Calculated properties

Calculations on C₁₂H₈Br₂CoN₄ (P-1) with r2SCAN+rVV10 yield a ⟨V_Bader⟩(Co) of 10.6 Å3, a ⟨V_Bader⟩(C) of 10.5 Å3, a ⟨V_Bader⟩(N) of 18.0 Å3, a ⟨V_Bader⟩(H) of 6.0 Å3 and a ⟨V_Bader⟩(Br) of 33.5 Å3. With r²SCAN, we obtain for TiZr₄Sc (P-1) a formation energy from the elements of 0.07 eV atom⁻¹. With r²SCAN, we obtain for AuPd₈Ge₂ (Immm) an absorptive part ε2 of the interband dielectric function averaged from 800 to 2500 nm of 45. With r2SCAN+U, we obtain for chromium(III) phosphate (Imma) a C11 of 221 GPa, a C12 of 59.3 GPa, a C13 of 52.0 GPa, a C22 of 263 GPa, a C23 of 45.2 GPa and a C33 of 297 GPa. With r2SCAN+U, we obtain for Ti₂YLaO₆ (Pmc2₁) a ⟨V_Bader⟩(La) of 17.4 Å3, a ⟨V_Bader⟩(Y) of 12.3 Å3, a ⟨V_Bader⟩(Ti) of 7.8 Å3 and a ⟨V_Bader⟩(O) of 12.7 Å3. With r2SCAN+rVV10, we obtain for NaBr₁₁ (P-1) a me* at 7° from [1−10] of 0.38 m_0, a me* at 10° from [11−1] of 1.1 m_0 and an electron effective mass me* at 18° from c of 7.5 m_0. With r²SCAN, we obtain for RuCaCs₂H₆ (P-3m1) an abs(CQ) for Ca of 10.7 MHz, a maximum calcium nuclear quadrupole resonance (NQR) frequency of 2.29 MHz, a Vzz(Ru) of 3.40 ×10²¹ V/m², an EFG asymmetry parameter η at the Ru site of 0.00, an abs(CQ) for Ru of 37.9 MHz and a maximum ruthenium nuclear quadrupole resonance (NQR) frequency of 11.4 MHz. Calculations on Ru₅WTa₂B₂ (P4/mbm) with r²SCAN yield a CIELAB lightness L* of 79, an a* (CIELAB colour) of 0.00, a CIE 1976 b* coordinate of -3 and a CIELAB chroma C* of 3. Calculations on Cu2InAlSe4 (I-4) with r²SCAN yield a hydrostatic pressure coefficient of the energy gap of 59.4 meV/GPa, a theoretical bandgap volume deformation potential αV of -3.94 eV, a theoretical V(∂Eg^dir/∂V) of -3.94 eV and an inverse volume compressibility of 66.3 GPa. With r²SCAN, we obtain for In₃RhMg₁₂ (P4/mmm) a CIELAB lightness L* of 91, an a* (CIELAB colour) of 1, a CIE 1976 b* coordinate of 1 and a CIELAB chroma C* of 1. With r²SCAN, we obtain for Sn₂PdRhBa (P4/nmm) a bulk elastic modulus of 79 GPa. Calculations on AuSb2As2 (C2/m) with r2SCAN+rVV10 yield a (ρλ)_max (worst transport axis) of 43.7 ×10⁻¹⁶ Ω m².